Calculated properties

revTPSS run on ScPd2In2 [P-3m1] finished: formation energy per atom = -0.7 eV/atom
DFT-PBEsol run on In4Sb3P [Cm] finished: formation energy per atom = -0.1 eV/atom
RPA@r²SCAN run on NaLi3Sr2O4 [Cm] (remark: doubtful: it includes the strain energy of another functional's geometry) finished: formation energy per atom = -2.3 eV/atom
DFT-HSE06 run on InAl3P2As2 [Cm] finished: formation energy per atom = -0.6 eV/atom
MACE-MPA-0 (machine-learned potential) run on Pb2SnZnS4 [Pm] (remark: doubtful: it relaxed to a cell whose proportions differ from the given one's by over 8%) finished: formation energy per atom = -0.5 eV/atom
DFT-PBEsol run on GaAl5N3P3 [P3m1] finished: formation energy per atom = -0.7 eV/atom
DFT-PBEsol run on EuPtSn2Si [I4mm] finished: formation energy per atom = -0.7 eV/atom
PET-OMat-S (machine-learned potential) run on Cu2CdGeSe2S2 [P1] finished: formation energy per atom = -0.4 eV/atom
PBEsol+D3(BJ) run on Zn3CdIn2P2N8 [P1] (remark: doubtful: it includes the strain energy of another functional's geometry) finished: formation energy per atom = -0.4 eV/atom
MACE-MPA-0 (machine-learned potential) run on LiAgO2 [Pmna] finished: formation energy per atom = -0.9 eV/atom
DFT-PBEsol run on HfPdIn [Cmcm] finished: formation energy per atom = -0.5 eV/atom
DFT (LDA) run on ScAgS2 [P3m1] finished: formation energy per atom = -1.3 eV/atom